Calculated properties

one H2S molecule interacting with a free-standing graphene sheet with a naphthalene-shaped ten-atom vacancy whose 8 edge atoms are each bonded to one H atom | transition-state theory on r²SCAN+rVV10 (remark: not checked against measurements; a lower path may be missing; rough, by a factor of ten or more; no tunnelling) | log10(rate/s⁻¹) for single-pore barrier crossing from the gas (p = 1 bar, T = 25 °C) -1.9 | decadic logarithm of the pre-exponential factor for sheet penetration (s⁻¹ per opening, free-gas reference at 1 bar, 25 °C) 4.0 | log10(rate/s⁻¹) for single-pore barrier crossing from the gas (p = 1 bar, T = 400 °C) 2.2 | decadic logarithm of the pre-exponential factor for sheet penetration (s⁻¹ per opening, free-gas reference at 1 bar, 400 °C) 4.8
one Ne atom on free-standing graphene with a divacancy whose 4 rim atoms each carry one H | transition-state theory on rev-vdW-DF2 on r²SCAN+rVV10 geometries (remark: not checked against measurements; rough, by a factor of ten or more; no tunnelling) | log10(rate/s⁻¹) for single-pore barrier crossing from the gas (p = 1 bar, T = 25 °C) -48.1 | log10(rate/s⁻¹) for single-pore barrier crossing from the gas (p = 1 bar, T = 400 °C) -17.9
lone S atom on free-standing monolayer h-BN with one B vacancy whose 3 bordering atoms are exchanged for O | transition-state theory on rev-vdW-DF2 on r²SCAN+rVV10 geometries (remark: not checked against measurements; bonds of the sheet break open; the atom probably desorbs more easily than it passes; rough, by a factor of ten or more; no tunnelling) | common logarithm of the rate per second of passage over the barrier through the sheet, from where it lands, at 25 °C -28.0 | common logarithm of the rate per second of passage over the barrier through the sheet, from where it lands, at 400 °C -5.8
one P atom on free-standing monolayer H-phase WS2 with the closest cross-face pair of S vacancies | transition-state theory on rev-vdW-DF2 on r²SCAN+rVV10 geometries (remark: not checked against measurements; bonds of the sheet break open; only between two bound sites, not for getting free; leaving the opening costs more; rough, by a factor of ten or more; no tunnelling) | common logarithm of the rate per second of passage over the barrier through the sheet, from where it lands, at 25 °C -29.4 | common logarithm of the rate per second of passage over the barrier through the sheet, from where it lands, at 400 °C -5.9
one H atom on free-standing monolayer H-phase WS2 with the closest cross-face pair of S vacancies | transition-state theory on rev-vdW-DF2 on r²SCAN+rVV10 geometries (remark: not checked against measurements; only between two bound sites, not for getting free; leaving the opening costs more; rough, by a factor of ten or more; no tunnelling) | common logarithm of the rate per second of passage over the barrier through the sheet, from where it lands, at 25 °C 2.6 | common logarithm of the rate per second of passage over the barrier through the sheet, from where it lands, at 400 °C 8.5
one Se guest atom on free-standing monolayer 1H-MoS2 in which one S of the top face is swapped for O | transition-state theory on rev-vdW-DF2 on r²SCAN+rVV10 geometries (remark: not checked against measurements; bonds of the sheet break open; new bonds form within the sheet; the atom probably desorbs more easily than it passes; rough, by a factor of ten or more; no tunnelling) | lg k (s⁻¹) for through-sheet crossing from the site reached on landing from above, 25 °C -103.8 | lg k (s⁻¹) for through-sheet crossing from the site reached on landing from above, 400 °C -39.4
one selenium atom on free-standing monolayer hexagonal BN with a 21.8° tilt boundary made of pentagons and heptagons, with B–B bonds, after relaxation the defect differs on its two sides, one called upper | transition-state theory on rev-vdW-DF2 on r²SCAN+rVV10 geometries (remark: not checked against measurements; bonds of the sheet break open; the atom probably desorbs more easily than it passes; rough, by a factor of ten or more; no tunnelling) | lg k (s⁻¹) for through-sheet crossing from the site reached on landing from above, 25 °C -79.8 | lg k (s⁻¹) for through-sheet crossing from the site reached on landing from above, 400 °C -28.5
one Cl atom on free-standing pristine monolayer 1H-WSe2 | transition-state theory on RPBE-D3(0) on r²SCAN+rVV10 geometries (remark: not checked against measurements; bonds of the sheet break open; new bonds form within the sheet; the atom probably desorbs more easily than it passes; rough, by a factor of ten or more; no tunnelling) | common logarithm of the rate per second of passage over the barrier through the sheet, from where it lands, at 25 °C -107.5 | common logarithm of the rate per second of passage over the barrier through the sheet, from where it lands, at 400 °C -41.4